BiAuO3 (Cmcm) by r2SCAN → Vzz(Au) -13.6 ×10²¹ V/m², Au-site field-gradient asymmetry parameter 0.11